Q: What does r2SCAN meta-GGA give for Ag3Zn2Al3 (P-1)?
A: The states at the Fermi level is 0.25 per eV per atom.

Task: estimate the r2SCAN meta-GGA result for CuGaW2O8 (C2/c).
Answer: energy of formation -2.0 eV/atom

Q: What does r2SCAN meta-GGA give for intermetallic YHf2Zn9 (R-3m)?
A: The mean Bader charge (Y) is 1.60 e, the mean Bader charge (Hf) is 1.18 e and the mean Bader charge (Zn) is -0.44 e.

Q: What does r²SCAN+U give for the chromium americium oxide CrAm2O4 (I4/mmm)?
A: The resistivity times mean free path along worst axis is 582 ×10⁻¹⁶ Ω m².

Q: What does r2SCAN meta-GGA give for YAg3Pd4O12 (Im-3)?
A: The plasma frequency is 3.10 eV, the rms Fermi velocity is 3.01 ×10⁵ m/s and the resistivity times mean free path is 15.9 ×10⁻¹⁶ Ω m².

Task: estimate the r²SCAN+U+rVV10 result for FeOCl (Pmmn).
Answer: bulk over shear modulus 1.55, longitudinal sound speed 4.76 km/s, transverse sound speed 2.80 km/s, mean sound speed 3.11 km/s, Debye temperature 364 K and minimum lattice thermal conductivity 0.89 W/(m K)

Q: What does r²SCAN+rVV10 give for (NHXeSF5)(AsF6) (P-1)?
A: The electrons per atom (filled shells, F 2p) is 5.4 and the band centre from the valence band top (filled shells, F 2p) is -3.42 eV.

Task: estimate the r2SCAN meta-GGA result for intermetallic CaMg6Ga2 (P4/mmm).
Answer: elastic constant (C11) 68.9 GPa, elastic constant (C12) 25.4 GPa, elastic constant (C13) 33.7 GPa, elastic constant (C33) 66.4 GPa, elastic constant (C44) 32.6 GPa and elastic constant (C66) 33.1 GPa